First-principles data

LAK on r2SCAN geometries predicts that an O atom (bonded to 1 Ga and 2 Zn; 3.97 Å from the defect) at an O vacancy holding two H (charge +2; as one H on metal and a hydroxyl; the missing O was bonded to 3 In and 1 Zn; nearest metals In at 2.0 Å, Zn at 2.1 Å, In at 2.3 Å, In at 2.7 Å and Ga at 3.1 Å) in a-InGaZnO (In:Ga:Zn = 4:2:3) (remark: such values missed their lab check; a learned potential made the glass) has a ¹⁷O quadrupolar coupling constant C_Q of 5.57 MHz. DFT-r2SCAN gives $\mathrm{Ge_{N}}$ in gallium(III) nitride (GaN) (total spin moment of 0 μB in the +5 charge state and 1 μB in the +4 charge state, with a metastable structure in the +4 charge state) (remark: it has rearranged away from the named sites; the same atoms are lower as another defect; one charge is never the lowest (negative U); an unsure charge correction; such values missed their lab check) a ΔE$_{rel}$ at q = +5, initial geometry q = +4 of 1.11 eV, an electron–phonon coupling strength (Huang–Rhys factor) in charge state +5, from the geometry of charge state +4 of 41, an effective phonon energy ħΩ in charge state +5, along the +5/+4 configuration coordinate of 24 meV and an effective phonon energy ħΩ in charge state +4, along the +5/+4 configuration coordinate of 25 meV. DFT-r2SCAN predicts that a Zn atom (bonded to 5 O; to 4 O without the defect; 2.54 Å from the defect) at interstitial H (charge +1; as a hydroxyl; nearest metals Zn at 2.3 Å, Zn at 2.3 Å, Zn at 2.5 Å, In at 2.6 Å and In at 2.7 Å) in a-InGaZnO (In:Ga:Zn = 3:1:2) (remark: not checked against measurements; a learned potential made the glass; without the cell's charged background, about 0.2 eV higher per unit of positive charge; with the core hole its sign may differ) has an initial-state chemical shift of the Zn 1s binding energy from its mean in the defect-free film of -0.09 eV and an initial-state Zn 1s core-level binding energy shift relative to the same atom in the defect-free structure of 0.01 eV. DFT-HSE06 predicts that $\mathrm{N_{O}}$ in quartz-type germania (minimum-energy configuration at every charge state) (remark: not checked against measurements) has a lowest principal value of the defect elastic dipole, q = -1, Fermi energy at the valence-band maximum (expansion positive) of -1.7 eV, an intermediate principal value of the elastic dipole tensor (positive = expansive) for charge state -1, Fermi level at the VBM of 0.6 eV and a P$_{max}$(q = -1, E$_F$ = E$_{VBM}$), largest eigenvalue of the elastic dipole tensor (positive = expansion) of 2.0 eV. r2SCAN+rVV10 predicts that the removal of one surface atom as H2O(g) on initially bare amorphous InGaZnO4, after adsorbing 1.7 HBr per nm² (1.16 nm² cell) (remark: not checked against measurements; a rebuilt layer, which a real surface needn't reach; an upper bound; one patch of a glass that a learned potential made) has a removal energy at the easiest site found, with any ligands taken from the surface of 2.38 eV. rev-vdW-DF2//r2SCAN+rVV10 predicts that the reaction Ga(acac)2* + F* + Hacac(g) → Ga(acac)3* + HF(g) at a top Ga atom (originally bonded to 5 F) on GaF3(01-12) at its fivefold site (2.01 nm² cell) (remark: not checked against measurements; a state may be metastable) has a reaction energy of ligand uptake of 0.93 eV. detailed balance with unit sticking on optB88-vdW//rev-vdW-DF2 predicts that SiI$_2$(CH$_3$)$_2$ on Mo(110) (remark: the same calculation in rev-vdW-DF2 missed its lab check on binding energies; some starts fell apart, so it may be short-lived) has a lg(k$_{des}$/s⁻¹) at T = 200 °C of 1.1, a lg(k$_{des}$/s⁻¹) at T = 300 °C of 3.7 and a lg(k$_{des}$/s⁻¹) at T = 400 °C of 5.5. DFT-r2SCAN gives $\mathrm{H_{i}}$ in zincblende SiGe (ordered alloy, ground-state structure in each charge state) (remark: not checked against measurements) a lowest principal value of the defect elastic dipole, q = -1, Fermi energy at the valence-band maximum (expansion positive) of -0.5 eV, an intermediate principal value of the elastic dipole tensor (positive = expansive) for charge state -1, Fermi level at the VBM of 1.6 eV and a P$_{max}$(q = -1, E$_F$ = E$_{VBM}$), largest eigenvalue of the elastic dipole tensor (positive = expansion) of 1.6 eV. B3LYP-D4/C-PCM gives the first intermediate in the aqueous cleavage of the Si-N bond of Si(OH)2F-NHSiH3 (a cluster model of silicon nitride) by acid hydrolysis with H3O⁺ (3 further explicit waters, etchant at 1 mol/L, associative path; at this point: adduct) a r(Si–N_leaving) of 1.936 angstrom. DFT-r2SCAN gives an O atom (bonded to 3 Ga; to 2 Ga without the defect; 3.43 Å from the defect) at an O vacancy (charge 0; the missing O was bonded to 3 Ga; nearest metals Ga at 1.3 Å, Ga at 1.7 Å, Ga at 2.4 Å, Ga at 3.3 Å and Ga at 3.7 Å) in Ga$_2$O$_3$ in the amorphous state (remark: such values missed their lab check; a learned potential made the glass) a ¹⁷O quadrupolar coupling constant C_Q of 4.91 MHz and an asymmetry parameter of the nuclear quadrupole interaction of 0.45. BEEF-vdW on rescaled rev-vdW-DF2 geometries gives a single Sn-for-Nb substitution 3.3 Å under the terminating Si plane of NbSi$_2$(10$\bar{1}$2) (remark: the same calculation in rev-vdW-DF2 missed its lab check on pure metals; metastable, as a structure with a displaced host atom lies lower) a substitutional defect formation energy with chemical potentials from solid α-Sn and solid Nb of 4.26 eV and an energy of segregation from the corresponding site 4.1 Å deep to this site (negative if favorable) of -0.46 eV. rev-vdW-DF2 predicts that substitutional Sb at a site 2.2 Å below the Ti(0001) surface (remark: this method missed its lab check on pure metals; magnetic, but relaxed without spin; reference state: magnetic, but relaxed without spin) has an energy of segregation from the corresponding site 4.5 Å deep to this site (negative if favorable) of 0.46 eV.